rev-vdW-DF2 run on N in-diffusion at Si-terminated tetragonal MoSi2(112), 1.2 N atoms/nm², from the lowest-energy site within 2.15 Å below the surface to the lowest-energy site at a depth of 2.15–4.3 Å (remark: not checked against measurements; not the effective barrier, as the route passes a lower minimum that would trap the atom) finished: transition-state energy relative to the initial state, excluding zero-point energy = 1.27 eV